compound; space group; method; calculated E_gap [eV]
Ag2BeSiSe4; No. 82; DFT-HSE06; 2.47
CdZn2O3; No. 36; DFT-HSE06; 1.87
Hg27NS26; No. 216; HSEsol; 0.00
W3MoSe8; P-6m2; DFT-HSE06; 1.43